DFT results

Task: estimate the hybrid DFT (HSE06) result for monoclinic platinum tin sulfide (Pt2SnS6) (space group No. 12).
Answer: computed direct band gap 2.26 eV, computed Eg^SOC 1.96 eV and computed lowest direct bandgap including spin-orbit interaction 2.27 eV